Computed values

ZrMnCoAl (F-43m) was studied in SevenNet-0 (machine-learned potential), where its lowest q = 0 optical phonon frequency ν_opt (minus sign if imaginary) equals 129.0 cm^-1.